crystal	case	method	remark	reaction energy for separately adsorbed reactants and products [eV]
the reaction N2O* → NO* + N* on Ir(111) precovered with 7.8 Cl per nm²	1.03 nm² cell	RPBE//rev-vdW-DF2	not checked against measurements; the layer rearranges into a higher form than its reference, and a lower one may exist; the search may have missed a lower arrangement of the layer	0.55